Crystal; Space group; Case; Functional; Remark; Result
NaBaIrH6; F-43m, #216; nickel dopant on an iridium site, 1 in every 4 substituted; DFT (r2SCAN); -; "net spin magnetisation per cell 1 μB; maximum local spin moment 0.408 μB"
Fe6Pt3PdNi2; P4/mmm, #123; chromium dopant on an iron site (site 1 of 3), 16.7% Cr substitution; DFT (PBEsol); -; "electronic DOS in a window of about ±0.4 eV centered on the Fermi energy 0.900 states/eV per atom; spin polarization ratio near the Fermi energy -28.36 %; net spin magnetisation per cell 16.38 μB; maximum local spin moment 2.866 μB"
HfAuCuIn; -; (110) film, about 9 Å thick, with Ni for the outermost Cu; DFT (r2SCAN); -; work function φ 4.4 eV
Mg2YSnN; P4/mmm; neutral Sn-on-Y antisite, 30-atom cell, from the pure elements; PET-OMat-S (machine-learned potential); -; ΔEf 3.5 eV
Ga3N2P; Imm2; -; DFT (r2SCAN); -; "lattice parameter a 3.401 Å; b-axis lattice constant 10.25 Å; lattice constant c 4.789 Å"
Sr4BiBr5; C2/m, #12; neutral vacant bromine site (site 3 of 3), simulation box of 30 atoms; evGW0@r2SCAN; -; "calculated largest energy gap near the Fermi level 1.530 eV; calculated energy of the lowest unoccupied state relative to the highest occupied state 1.530 eV"
Ba3HfTiMnO9; P3m1, #156; -; rMS-RPBEl; -; maximum local spin moment 2.748 μB
MgPbSe2; C2/m; (100) surface, 10.1 Å film; WC; doubtful: it includes the strain energy of another functional's geometry; surface formation energy 0.8 J/m²